Simulation summary

| Compound | Space group | System | Method | Ionization potential [eV] |
|---|---|---|---|---|
| YAlO₃ | - | (112̄0)-oriented film, about 11 Å thick, with Se for the outermost O | DFT (PBE) | 6.96 |
| InAlGa2S6 | Cm | (010) surface, 3.7 Å film | DFT (PBEsol) | 5.68 |
| BaZnOS(1 0 0) surface | No. 63 | 9.8 Å film | DFT (PBEsol) | 4.56 |
| BaNCSCl(0 1 0) surface | No. 11 | 9.2 Å film | PBE0@PBE | 6.76 |
| BiSbTe₃ | No. 12 | 2D sheet, 2 layers | PBE+D3 | 4.97 |
| Mg2SSe | P3m1 | (11-20) surface, 4.1 Å film | HSE06@PBE | 7.15 |
| P2Se3 | P21/c | sheet, 3 layers | r2SCAN+D3(BJ) | 5.48 |
| clinopyroxene MgGeO₃(0 0 1) surface | - | 10.2 Å film | DFT (PBEsol) | 6.35 |